With PBE0, we obtain for Mg2Hg2ZnCd3S8 (Pm) (remark: doubtful: it includes the strain energy of another functional's geometry) a mixing energy relative to MgHgZn2S4 and MgHgCd2S4 in the R3m structure of 1.878 meV/atom.